First-principles data

At the r²SCAN ΔSCF on r²SCAN+rVV10 geometries level, a surface Al atom (bonded to 3 O, and to S of the adsorbate; 0.2 Å below the adsorbate-free surface's top heavy atom) beside intact adsorbed EtSH on bare amorphous Al2O3 (coverage 0.90 per nm²) (remark: its lab check passed, but had no case like this; one small patch, and a learned potential made the glass; its calibration, in a metal, may not carry over; at best metastable, as a reacted form is lower) shows an Al 2p3/2 BE (vs. E_vac of the adsorbate-free surface, one-point calibration to experiment) of 79.31 eV.
At the r²SCAN ΔSCF on r²SCAN+rVV10 geometries level, a surface Al atom (bonded to H and 7 Al; 0.2 Å above the adsorbate-free surface's top heavy atom) beside the adsorbed product of the step H2O → OH* + H* (H2O dissociates at a bond to H) on pristine aluminum (111) substrate (coverage 0.91 per nm²) (remark: its lab check passed, but had no case like this; the product may have lower forms) shows an Al 2p3/2 core-level binding energy relative to E_F (calibrated against one experimental peak) of 72.57 eV, an Al 2p3/2 chemical shift referenced to the substrate's own Al 2p3/2 line of -0.08 eV, an initial-state part of BE(Al 2p3/2) − BE(substrate Al 2p3/2) of -0.10 eV and an Al 2p3/2 final-state shift vs. the substrate line of 0.02 eV.